DFT results

DFT (r2SCAN) gives the (321) surface plane of silver nickel scandium oxide (Ag₃Ni₄ScO₁₂) [Im3̄] a surface energy of 1.30 J/m².
DFT (r2SCAN) gives Sc₂FeRu₂Rh₃B₂(111) [Pbam] a surface energy of 2.57 J/m².
DFT (r2SCAN) gives the (221) surface of cubic LaTiO3 [Pm-3m] a surface energy of 1.33 J/m².
DFT (r2SCAN) gives intermetallic SrZnSn₂(100) [P2₁/m] a surface energy of 0.53 J/m².
r2SCAN+D4 gives the (011) surface of C6O3N6 [P21] a surface energy of 0.11 J/m².
r2SCAN+U+rVV10 predicts that the (100) surface plane of titanium tin oxide (Ti₃SnO₈) [Cmmm] has a surface energy of 0.98 J/m².
r2SCAN+rVV10 gives ScSbTe₃(0001) [R3m] a surface energy of 0.25 J/m².
DFT (r2SCAN) gives the (211) surface of cubic SrSnO3 [Pm-3m] a surface energy of 1.47 J/m².
DFT (r2SCAN) gives the (100) surface of A15 Mo3Ge [Pm-3n] a surface energy of 2.48 J/m².
DFT (r2SCAN) predicts that intermetallic ZrNbCu(001) [P4/nmm] has a surface energy of 1.94 J/m².
DFT (r2SCAN) gives the (112) surface of MoZnAl2 [I4/mmm] a surface energy of 1.94 J/m².
DFT (r2SCAN) gives low-temperature Mn₄Al₁₁(111) a surface energy of 1.49 J/m².
DFT (r2SCAN) predicts that intermetallic ZrRuZn₄(311) [F4̄3m] (remark: may be polar) has a surface energy of 1.91 J/m².
DFT (r2SCAN) gives the (301̄) surface plane of zirconium sulfide (Zr₅S₂) [C2/c] a surface energy of 1.53 J/m².
DFT (r2SCAN) predicts that the (110) surface plane of radium hafnium oxide (RaHfO₃) [Pm3̄m] has a surface energy of 1.50 J/m².
DFT (r2SCAN) predicts that intermetallic Mn₃Ga₄(311̄) [C2/m] has a surface energy of 1.12 J/m².
DFT (r2SCAN) predicts that Mg₂SnGeN₄(100) [Pc] has a surface energy of 1.80 J/m².
DFT (r2SCAN) gives orthorhombic CaNbO₃(110) a surface energy of 1.37 J/m².
r2SCAN+rVV10 gives Sr₂(NO₃)(OH)₃(112̄1) [P6̄2m] (remark: may be polar) a surface energy of 0.73 J/m².
r2SCAN+rVV10 gives rhombohedral arsenic telluride(0001) a surface energy of 0.18 J/m².
r2SCAN+rVV10 predicts that Ca₂GaSbS₅(011) [Pnma] has a surface energy of 0.34 J/m².
DFT (r2SCAN) predicts that the (210) surface of CaNi4As2 [P42/mnm] (no spin) has a surface energy of 1.33 J/m².
r2SCAN+rVV10 predicts that SrCa(CO₃)₂(001) [Pmc2₁] has a surface energy of 0.74 J/m².
DFT (r2SCAN) predicts that V₂CP MAX phase(101̄1) has a surface energy of 2.10 J/m².
DFT (PBEsol) gives rock-salt protactinium nitride(111) a surface energy of 2.47 J/m².
r2SCAN+rVV10 gives alpha-tetraarsenic tetrasulfide(001) (remark: perhaps lowered by a distortion) a surface energy of 0.21 J/m².
DFT (r2SCAN) predicts that Sr₂OTe(001) [P4/nmm] has a surface energy of 0.29 J/m².
r2SCAN+D4 gives the (001) surface of C2Te2F6 [P21/c] a surface energy of 0.09 J/m².
DFT (r2SCAN) gives intermetallic Sc₄AgAl₃(001) [Pmmm] a surface energy of 1.21 J/m².
DFT (r2SCAN) gives the (110) surface plane of calcium copper rhodium oxide (CaCu₃Rh₄O₁₂) [Im3̄] a surface energy of 1.49 J/m².
r2SCAN+rVV10 gives the (101) surface plane of radium iridium oxide (Ra₂IrO₅) [Pnma] a surface energy of 0.72 J/m².
DFT (r2SCAN) gives the (112̄1) surface plane of hafnium ruthenium phosphide (HfRuP) [P6̄2m] a surface energy of 1.75 J/m².